DFT results

When tetragonal yttrium oxychloride (at 600 kelvin) is calculated with r2SCAN, the median speed (heat carriers along the best direction) is 2.6 km/s and the median lifetime (heat carriers along the best direction) is 0.85 ps.